Calculated properties

At the r2SCAN + SOC level, trigonal As4GeTe7 [P-3m1, trigonal] (remark: The undoped crystal's own electrons and holes change the coefficient by 10 μV/K or more up to 10¹⁸ per cm³ at 300 K, up to 10¹⁹ at 600 K and up to 10²⁰ at 900 K, and the second set's often at heavier doping and lower temperature too. Those values, of which some even have their sign reversed, hang on the gap, and on giving electrons and holes the same relaxation time. r2SCAN usually makes a gap too narrow) shows an intrinsic thermopower at room temperature of 70 uV/K, an intrinsic thermopower at 600 K of 33 uV/K and an intrinsic thermopower at 900 K of -4 uV/K.